Calculated properties

Crystal	Symmetry	Case	Theory	Remark	Result
WSTe	No. 187	I_Te center, substituted fraction x = 1/8	PBE+D3(BJ)	doubtful	mean distance from the doped site to its 3 nearest neighbours 2.741 Å
NbWS2Te2	P3m1	I substituting for Te (next to 3 W), 1 in 8	PBE+D3(BJ)	doubtful	mean distance from the doped site to its 3 nearest neighbours 2.754 Å
orthorhombic GeS	-	Li_Ge center, with 12.5% lithium	rev-vdW-DF2	-	mean distance from the doped site to its 3 nearest neighbours 2.645 Å; change in volume per atom -6.381 %
HfTiV2O8	No. 71	N_O center (next to 1 Ti and 2 V), with 12.5% nitrogen	PBEsol	doubtful	mean distance from the doped site to its 3 nearest neighbours 2.028 Å
ordered GeSe0.75Te0.25	-	Li_Ge center (next to 2 Se and 1 Te) in a sheet, substituted fraction x = 1/16	PBEsol	-	mean distance from the doped site to its 3 nearest neighbours 2.777 Å; change in area per atom -1.828 %
ZrSeTe	No. 187	As_Te center, with 25% arsenic	PBE+D3(BJ)	-	mean distance from the doped site to its 3 nearest neighbours 2.596 Å; change in volume per atom -3.537 %
ordered WSe1.25Te0.75	No. 156	I_Te center (site 2 of 3), with 11.1% iodine	PBE+D3(BJ)	doubtful	mean distance from the doped site to its 3 nearest neighbours 2.796 Å